Zr8AlIn3 (Imm2) by r2SCAN -> polycrystalline transverse sound velocity 2.724 km s⁻¹, θ_D from the mean sound velocity 323.2 K